Computed values

| crystal | symmetry | theory | atomic volume [Å3/atom] |
|---|---|---|---|
| NaLiTeO3 | #146 | r²SCAN+rVV10 | 18.1 |
| HgCdP4 | Pc | r²SCAN+rVV10 | 22.9 |
| Sc2Cu intermetallic | #139 | r²SCAN+rVV10 | 19.5 |
| CaSc2CuC4 | Immm | DFT (PBE) | 12.6 |
| AgICl2 | #72 | r²SCAN+D4 | 31.1 |
| strontium lead nitride SrPb2N2 | #164 | r2SCAN meta-GGA | 21.1 |
| magnesium zinc silicide MgZnSi | #216 | HSE06 hybrid DFT | 17.9 |
| Pa2Pd2Bi | P4/mbm | r²SCAN+rVV10 | 22.5 |
| Ta2BSe2 | #164 | DFT (PBE) | 19.8 |
| Li2OsSi | R-3m | r2SCAN meta-GGA | 13.2 |
| Cs2MgI2Br2 | #139 | r²SCAN+rVV10 | 39.2 |
| WTeO6 | P21/c | r2SCAN meta-GGA | 12.3 |